r²SCAN+rVV10 gives BaGeF4 [C2/m] an exfoliation energy per unit area of 16.4 meV/Å^2.
r²SCAN+D4 gives WO3 (tungstic oxide) [P21/m] an exfoliation energy per unit area of 21.2 meV/Å^2.